Formula; Space group; System; Functional; Remark; Result
wurtzite GaN; P63mc; Cd on Ga's site next to Zn on Ga's site, net spin 1 μB at charge -1 and 0 μB at charge -2, in a metastable form at charge -2; r2SCAN + one-dimensional multiphonon theory with HSE06 coupling; "the pair isn't bound at some charges; from an extrapolated curve; other routes probably dominate; such values missed their lab check badly, and real capture can be far faster"; σ_p(T = 300 K) for direct multiphonon capture of a hole at a defect of charge -2 1e-15 cm²
corundum (Al₂O₃); -; arsenic-for-aluminum substitution (As(Al)), spin magnetic moments of 1 and 0 μB in charge states +1 and 0, respectively; HSE06 + one-dimensional multiphonon theory; "one charge is never the lowest (negative U); other routes probably dominate; such values missed their lab check badly, and real capture can be far faster"; "σ_n(T = 300 K) for direct multiphonon capture of an electron at a defect of charge +1 3.1e-22 cm²; σ_n(T = 150 K) for direct multiphonon capture of an electron at a defect of charge +1 1.7e-22 cm²; σ_n(T = 450 K) for direct multiphonon capture of an electron at a defect of charge +1 1.8e-21 cm²; electron capture coefficient C_n at 300 K by direct multiphonon capture, initial charge state +1 5.9e-15 cm³/s; local Arrhenius activation energy of the electron-capture cross-section σ_n at about 300 K, trap charge +1 before capture 0.07 eV"
low quartz (SiO₂); -; oxygen divacancy (V(O)–V(O)), total magnetic moment 0 μB for q = 0 and 1 μB for q = -1, metastable configuration at q = 0; r2SCAN + one-dimensional multiphonon theory with HSE06 coupling; such values missed their lab check badly, and real capture can be far faster; σ_n(T = 300 K) for direct multiphonon capture of an electron at a defect of charge 0 1.9e-15 cm²
m-HfO₂; -; niobium-for-hafnium substitution paired with a silicon-for-hafnium substitution (Nb(Hf)–Si(Hf)), spin magnetic moments of 0 and 1 μB in charge states +1 and 0, respectively; DD-r2SCAN + one-dimensional multiphonon theory with HSE06 coupling; "from an extrapolated curve; other routes probably dominate; such values missed their lab check badly, and real capture can be far faster"; σ_n(T = 300 K) for direct multiphonon capture of an electron at a defect of charge +1 4.8e-17 cm²